First-principles data

cubic Ag2O [Pn-3m], +2.4% shear strain between [001] and [110] / r2SCAN meta-GGA / energy relative to the unstrained cell -0.037 meV/atom / shear stress -0.023 GPa
trigonal Pt2S5SeZr [P3m1, trigonal] / PBE+D3(BJ) / volume 19.3 Å³/atom